Computed values

crystal	system	functional	remark	result
surface reaction MoO2Br2_ads → MoOBr2_ads + O_ads on Mo(110) with 10.7 × 10¹⁴ cm⁻² of preadsorbed Si	surface cell area 1.12 nm²	harmonic transition-state theory on r2SCAN+rVV10//rev-vdW-DF2	the same calculation in rev-vdW-DF2 missed its lab check on clean surfaces' barriers; the barrier may be far too high, as the path may not begin at the reactant's lowest pose; only an estimate, as no saddle converged; may be too fast, as any rise to the separated fragments isn't counted	log10 of the reaction probability per gas-surface collision at 300 °C 0.0
surface reaction BH3_ads → BH2_ads + H_ads on Ru(0001) with 5.9 × 10¹⁴ cm⁻² of preadsorbed Cl	surface cell area 1.02 nm²	harmonic transition-state theory on r2SCAN+rVV10//rev-vdW-DF2	the same calculation in rev-vdW-DF2 missed its lab check on clean surfaces' barriers; any barrier to entering the layer is left out	log10(reaction probability per collision from the gas) at 300 °C, site blocking by the layer ignored 0.0
reaction Rh(cod)(Cp)* → Rh(cyclo[CCHCHCHCH])(cod)* + H* on Rh(111) precovered with 1.3 (Cp) per nm²	1.57 nm² cell, cod: 1,5-cyclooctadiene	harmonic transition-state theory on RPBE//rev-vdW-DF2	any barrier to entering the layer is left out; may be too fast, as any rise to the separated fragments isn't counted	log10(reaction probability per collision from the gas) at 300 °C, site blocking by the layer ignored -13.0
reaction Cu(acac)2* → Cu(CH3C(O)CHC(CH2)O)(acac)* + H* on Al-terminated θ-CuAl2(001)	acac: acetylacetonate	harmonic transition-state theory on r2SCAN+rVV10//rev-vdW-DF2	the same calculation in rev-vdW-DF2 missed its lab check on barriers; it probably has a faster way to split	log10 of the reaction probability per gas-surface collision at 300 °C 0.0
surface reaction CH3CH2OH_ads → CH3CH2O_ads + H_ads on Ir(111) with 11.6 × 10¹⁴ cm⁻² of preadsorbed F	surface cell area 1.03 nm²	harmonic transition-state theory on RPBE//rev-vdW-DF2	any barrier to entering the layer is left out	log10(reaction probability per collision from the gas) at 300 °C, site blocking by the layer ignored -8.5